First-principles data

According to PET-MAD-S 1.6 (machine-learned potential), the (010) surface of Sc6As5Se in C2/m (5.7 Å film) has a surface energy of 1.68 J/m².

According to DFT (r2SCAN), the (100) surface of BaAl2Te4 in P4/nbm (8.4 Å film) has a surface energy of 0.21 J/m².

According to WC, the (110) surface of B2 ScZn in Pm-3m (11.7 Å film) (remark: doubtful: it includes the strain energy of another functional's geometry) has a surface energy of 1.43 J/m².

According to SG4, the K₂HgTe₂(010) surface in C2/m (14.1 Å film) (remark: doubtful: it includes the strain energy of another functional's geometry) has a surface energy of 0.10 J/m².

At the hybrid DFT (HSE06) level, the ZrRhCuSi₂(100) surface in I4̄m2 (5.6 Å film) (remark: doubtful: it includes the strain energy of another functional's geometry) shows a surface energy of 2.31 J/m².

At the DFT (r2SCAN) level, the Ag₉Cu(101) surface in P4/mmm (11.3 Å film) shows a surface energy of 1.14 J/m².

At the hybrid DFT (HSE06) level, the HfCuZn(101̄0) surface in P6̄2m (11.7 Å film) (remark: doubtful: it includes the strain energy of another functional's geometry) shows a surface energy of 2.25 J/m².

At the DFT (LDA) level, the Y₂CuAs₂(112̄0) surface in P6₃/mmc (6.1 Å film) (remark: doubtful: it includes the strain energy of another functional's geometry) shows a surface energy of 1.58 J/m².

At the SevenNet-l3i5 (machine-learned potential) level, the (010) surface of CoPS in P21/c (13.4 Å film) shows a surface energy of 0.90 J/m².

At the PET-OMat-S (machine-learned potential) level, the Pd₃Te₂(0001) surface in R32 (7.9 Å film) shows a surface energy of 0.87 J/m².

According to MACE-MPA-0 (machine-learned potential), the Y₈RuCu₂(110) surface in C2/m (9.6 Å film) has a surface energy of 0.88 J/m².

At the DFT (LDA) level, the Cu₈As(100) surface in I4/mmm (7.7 Å film) (remark: doubtful: it includes the strain energy of another functional's geometry) shows a surface energy of 2.08 J/m².

According to DFT (PBEsol), the (11-20) surface of CsRbO in R3m (6.2 Å film) has a surface energy of 0.26 J/m².

According to hybrid DFT (HSE06), the MgZrCo₂(110) surface in Fm3̄m (4.3 Å film) (remark: doubtful: it includes the strain energy of another functional's geometry) has a surface energy of 2.05 J/m².

According to MACE-MPA-0 (machine-learned potential), the Cu₆InSn(112̄0) surface in P6̄m2 (8.1 Å film) has a surface energy of 0.91 J/m².

According to DFT (PBEsol), the (11-20) surface of MgZnGa in P-6m2 (8.7 Å film) has a surface energy of 0.91 J/m².

According to DFT (PBEsol), the Ag₂Sn(100) surface in I4/mmm (9.1 Å film) has a surface energy of 0.79 J/m².

At the SevenNet-0 (machine-learned potential) level, the ZrAu₂Ga(110) surface in Fm3̄m (7.0 Å film) shows a surface energy of 0.84 J/m².

According to vdW-DF3-opt2, the Hf₂Mo₂C₃(001) surface in C2/m (15.6 Å film) (remark: doubtful: it includes the strain energy of another functional's geometry) has a surface energy of 2.61 J/m².

At the hybrid DFT (HSE06) level, the (100) surface of Tl2ZnF4 in I4/mmm (8.2 Å film) shows a surface energy of 0.18 J/m².

According to PET-OMat-S (machine-learned potential), the IrNi₄(110) surface in I4/m (11.9 Å film) has a surface energy of 2.37 J/m².

According to hybrid DFT (HSE06), the (110) surface of GdAu2In in Fm-3m (7.3 Å film) (remark: doubtful: it includes the strain energy of another functional's geometry) has a surface energy of 0.96 J/m².

According to hybrid DFT (HSE06), the Y₃Pd₂(100) surface in P4/mbm (7.7 Å film) (remark: doubtful: it includes the strain energy of another functional's geometry) has a surface energy of 1.19 J/m².

At the hybrid DFT (HSE06) level, the Au₂Cu(101̄0) surface in P6̄2m (13.0 Å film) (remark: doubtful: it includes the strain energy of another functional's geometry) shows a surface energy of 0.99 J/m².